First-principles data

| Crystal | Space group | Case | Method | Number of As lattice sites left unoccupied | Number of Ga lattice sites left unoccupied | Final N_int + N_off-site + N_antisite | Number of same-species replacements | Final distance of the primary recoil atom from its original lattice site [Å] |
|---|---|---|---|---|---|---|---|---|
| gallium monoarsenide (GaAs) | F-43m | PKA on the As sublattice, PKA bonded to 4 Ga, 144-atom supercell, T = 0 K, recoil about 3° off [-1-1-1] and 3° from the direction to a bonded neighbor, impact parameter 0.1 Å with the Ga atom 2.5 Å ahead, single trajectory at a PKA energy of 10.9 eV | r²SCAN molecular dynamics | 0.00 | 1 | 1 | 0.00 | 0.2 |